According to harmonic transition-state theory on rev-vdW-DF2, MoI4* dissociation to MoI3* + I* on the (112) face of Si-terminated tetragonal MoSi2 carrying 6.5 CH3 per nm² (simulation cell of 1.24 nm² in the surface plane) (remark: this method missed its lab check on clean surfaces' barriers; the surface itself rearranges; the layer has a lower arrangement that the search missed; the barrier may be far too high, as the path may not begin at the reactant's lowest pose; the layer rearranges into a higher form than its reference, and a lower one may exist; close to its periodic image, so may depend on the cell's size; may include a further rebuilding of the surface; getting through the layer probably has a higher barrier; may be too fast, as any rise to the separated fragments isn't counted) has a log10 of the forward rate coefficient in s⁻¹ at 200 °C of 1.9, a log10 of the forward rate coefficient in s⁻¹ at 300 °C of 3.5 and a log10 of the forward rate coefficient in s⁻¹ at 400 °C of 4.5.